DFT results

r2SCAN meta-GGA predicts that tetragonal TiGa2 (space group I41/amd) has a rigidity modulus of 76 GPa and an E-modulus of 188 GPa. r2SCAN meta-GGA gives cubic Cr6Ni16Si7 (space group Fm-3m) a cell volume per atom of 11.6 Å^3/atom.